Calculated properties

Formula  Space group  Method  Result
Cu2Ag  No. 129  HSE06  computed energy band gap 0.00 eV
Ag5Sn  No. 10  r2SCAN  volumetric mass density 9.969 g/cm³; mean nearest-neighbour (NN) distance of tin for a coordination number of 12 2.972 Å